Computed values

With HSE06, we obtain for Hf₂Ru(110) surface (P4/mmm) (9.1 Å film) an E_vac − EF of 4.15 eV.
With HSE06, we obtain for PtAgCu₂(110) surface (P4/mmm) (7.9 Å film) (remark: doubtful) an E_vac − EF of 4.63 eV.
With optPBE-vdW, we obtain for CuZn₃Ga(010) surface (Cmcm) (5.7 Å film) an E_vac − EF of 4.21 eV.
With r2SCAN+rVV10, we obtain for CaNiPN(100) surface (P4/nmm) (5.4 Å film) an E_vac − EF of 3.30 eV.
Calculations on a (100) surface slab of SrScHfPt₂ (about 9 Å thick, with Ni for the outermost Pt) with r2SCAN (remark: doubtful) yield an E_vac − EF of 3.15 eV.
Calculations on SrScSb(100) surface (P4/nmm) (11.3 Å film) with r2SCAN yield an E_vac − EF of 3.31 eV.
Calculations on the (100) surface of BaNiGa3 (I4mm) (4.4 Å film) with PBEsol yield an E_vac − EF of 3.15 eV.
Calculations on the (100) surface of IrIn5 (I4/mcm) (10.6 Å film) with PBEsol yield an E_vac − EF of 4.07 eV.